We ran LDA on orthorhombic Co2FeGaTi2 in Cmcm, No. 63 (remark: doubtful: it includes the strain energy of another functional's geometry) and found that its energy of mixing from Ti2Fe3Ga and Ti2Co3Ga in the P63/mmc structure is 25.11 meV/atom.